Q: What does r²SCAN+rVV10 give for S incorporated on the P sublattice in BaPPt [#198] (1 out of 8) (remark: doubtful: it includes the strain energy of another functional's geometry)?
A: The substitution energy E_sub is -0.13 eV.

Q: What does LDA give for the (001) surface of rock-salt RbBr [Fm-3m] (6.8 Å film)?
A: The conduction band minimum below the vacuum level is 1.07 eV.

Q: What does HSE06@PBE give for a nanosheet of AlIn2Se3?
A: The calculated energy band gap is 2.75 eV.

Q: What does PBEsol give for the beta-Mg2O7P2(110) surface [#12] (10.0-Å-thick slab)?
A: The surface energy is 0.51 J m⁻².

Task: estimate the PBEsol result for La6O12TiV [#189].
Answer: formation energy per atom -3.12 eV per atom

Q: What does PBE+D3(BJ) give for trigonal I3Sb?
A: The theoretical density is 5.169 g/cm3, the mean distance to the closest neighbouring atom is 3.017 Å, the a is 7.389 Å, the unit-cell edge length c is 20.48 Å and the mean interatomic distance between antimony and its 6 nearest neighbouring atoms is 3.033 Å.
As measured, it has a density of 4.921 g/cm³ (trigonal) and a = 7.485, c = 20.93 Å (trigonal (red), AsI3 type, 298 K, X-ray powder diffraction).

Task: estimate the SevenNet-0 (machine-learned potential) result for neutral interstitial Br in BrN2ScV2 [#187] (supercell size: 24 atoms, reference: pure elements).
Answer: formation energy E_f -1.07 eV

Q: What does LDA give for Ge incorporated on the Ga sublattice (site 3 of 5) in AlAs4Ga5Sb2 [#1] (1 out of 10) (remark: doubtful: it includes the strain energy of another functional's geometry)?
A: The substitution energy E_sub is 0.92 eV.